Task: estimate the PBEsol+SOC result for MgLuNi2P2 (P-3m1).
Answer: density of states within about 0.2 eV of the Fermi level 0.430 states/eV per atom

Q: What does DFT (PBEsol) give for rhombohedral Zr$_{4}$NbCN$_{4}$ (No. 160) (remark: doubtful: the k-mesh, or the interpolation on it, may be too coarse)?
A: The density of states within about 0.2 eV of the Fermi level is 0.319 states/eV per atom.